Computed values

crystal  space group  case  functional  calculated band gap [eV]
Sr3Ir2Ga4  C2/m  -  HSE12s  0.00
Ba4GeBr4  C2/m  (1 1 0) slab, thickness t = 13.5 Å  hybrid DFT (HSE06)  1.01